Simulation summary

Task: estimate the r²SCAN+rVV10 result for the reaction NH2* + N2H4 → NHNH2* + NH3 (surface group's replacement) on GaN(10-10), with one NH2 on each top Ga and one H on each top N (0.99 nm² cell).
Answer: H-N distance at the transition state (a bond that the reaction forms) 1.09 Å, Ga-N distance at the transition state (a bond that the reaction forms) 2.37 Å, N-H distance at the transition state (a bond that the reaction breaks) 1.53 Å, Ga-N distance at the transition state (a bond that the reaction breaks) 2.10 Å and lower bound on the transition state's imaginary frequency 214 cm-1

Q: What does r²SCAN+rVV10 give for the reaction N-H* + N-Si(NH2)3* → (N)2Si(NH2)2* + NH3 (condensation; following N-H* + SiCl4 → N-SiCl3* + HCl and then N-SiCl3* + NH3 → N-SiCl2(NH2)* + HCl and then N-SiCl2(NH2)* + NH3 → N-SiCl(NH2)2* + HCl and then N-SiCl(NH2)2* + NH3 → N-Si(NH2)3* + HCl; the grafted Si is bonded to one NH of the surface) on (0001) face of β-Si3N4 bearing 6.0 NH2 and 6.0 NH per 100 Å² (simulation cell of area 1.50 nm²)?
A: The H-N distance at the transition state (a bond that the reaction forms) is 1.05 Å, the Si-N distance at the transition state (a bond that the reaction forms) is 3.06 Å, the N-H distance at the transition state (a bond that the reaction breaks) is 1.91 Å, the Si-N distance at the transition state (a bond that the reaction breaks) is 1.82 Å and the lower bound on the transition state's imaginary frequency is 296 cm-1.